formula & symmetry & system & theory & remark & result \\
\hline
InN (indium nitride) & - & under biaxial strain of +1.5% in the (0001) plane & MACE-MPA-0 (machine-learned potential) & - & total energy per atom referenced to zero strain 4.927 meV per atom; average in-plane stress (σxx + σyy)/2 (tensile > 0) 3.186 GPa \\
Ba2YNbO6 (BYNO) & No. 225 & under biaxial strain of +0.75% in the (001) plane & r²SCAN & - & total energy per atom referenced to zero strain 1.495 meV per atom; average in-plane stress (σxx + σyy)/2 (tensile > 0) 2.376 GPa \\
CuHFCl & R3m & +2% biaxial strain in the (0001) plane, other dimensions held & PBE+D3(BJ) & - & total energy per atom referenced to zero strain 3.997 meV per atom; average in-plane stress (σxx + σyy)/2 (tensile > 0) 1.777 GPa \\
B20-type manganese monogermanide & - & under biaxial strain of -1.5% in the (001) plane & MACE-MPA-0 (machine-learned potential) & - & total energy per atom referenced to zero strain 4.987 meV per atom; average in-plane stress (σxx + σyy)/2 (tensile > 0) -4.056 GPa \\
BiSb3Te6 & No. 160 & under biaxial strain of +0.5% in the (0001) plane & SevenNet-0+D3(BJ) (machine-learned potential) & - & total energy per atom referenced to zero strain 0.232 meV per atom; average in-plane stress (σxx + σyy)/2 (tensile > 0) 0.225 GPa \\
HfZr5N6 & No. 187 & under biaxial strain of +1.2% in the (10-10) plane & PET-MAD-S 1.6 (machine-learned potential) & - & total energy per atom referenced to zero strain 5.913 meV per atom; average in-plane stress (σxx + σyy)/2 (tensile > 0) 6.482 GPa \\
WTi2V2C5 & No. 160 & biaxially strained by +2.4% in the (0001) plane, cell otherwise fixed & GFN1-xTB (tight binding) & - & total energy per atom referenced to zero strain 21.15 meV per atom; average in-plane stress (σxx + σyy)/2 (tensile > 0) 14.04 GPa \\
MnPd2 & Pnma & +2% biaxial strain in the (001) plane, other dimensions held & MACE-MPA-0 (machine-learned potential) & - & total energy per atom referenced to zero strain 11.63 meV per atom; average in-plane stress (σxx + σyy)/2 (tensile > 0) 5.742 GPa \\
NaScMn4As4 & No. 12 & biaxially strained by +2% in the (010) plane, cell otherwise fixed & MACE-MPA-0 (machine-learned potential) & - & total energy per atom referenced to zero strain 5.545 meV per atom; average in-plane stress (σxx + σyy)/2 (tensile > 0) 2.506 GPa \\
Au4In3Sn & Pmm2 & -3.6% uniaxial strain along [001], other dimensions held & r2SCAN+rVV10 & doubtful & total energy per atom referenced to zero strain 12.45 meV per atom \\
VWC2 & Pmm2 & -3% biaxial strain in the (001) plane & MACE-MPA-0 (machine-learned potential) & - & total energy per atom referenced to zero strain 43.95 meV per atom; average in-plane stress (σxx + σyy)/2 (tensile > 0) -24.76 GPa \\
ordered Cd0.25Hg0.75Se & No. 215 & under biaxial strain of -1.5% in the (001) plane & r²SCAN & - & total energy per atom referenced to zero strain 1.544 meV per atom; average in-plane stress (σxx + σyy)/2 (tensile > 0) -0.563 GPa \\